Computed values

crystal & space group & case & method & remark & ΔE$_{sub}$ [eV] \\
\hline
monoclinic Mo$_2$Re$_2$S$_5$Te$_3$ & Pm, No. 6 & O$_\text{S}$ (site 4 of 5), 1 in 10 & HSE & doubtful: it includes the strain energy of another functional's geometry & -0.6 \\
B11 TiAu & P4/nmm & Ru substituting for Ti, 1 in 16 & HSE & doubtful: it includes the strain energy of another functional's geometry & 1.0 \\